Calculated properties

compound, case, theory, result
Al1 Ga1 S3, freestanding sheet, BLYP, valence band maximum below the vacuum level 6.51 eV
Ga1 In1 N2, "(100) surface slab, ~8 Å thick ({11-20} of the parent hexagonal lattice), outermost In replaced by Sc", r2SCAN, EA 2.99 eV